Computed values

rhombohedral Al5B2P2As5 (space group R3m, #160), substitutional silicon on the aluminum site (site 2 of 5), 1 of 15 replaced / PBEsol / computed largest energy gap near the Fermi level 0.420 eV / computed HOMO-LUMO gap 0.000 eV